DFT results

gaseous V(tBu)Cl3, name: (tert-butyl)trichlorovanadium; ωB97X-D3(BJ); least positive Hirshfeld spin population of any chlorine atom 0.02; maximum Hirshfeld spin population ρs(Cl) 0.03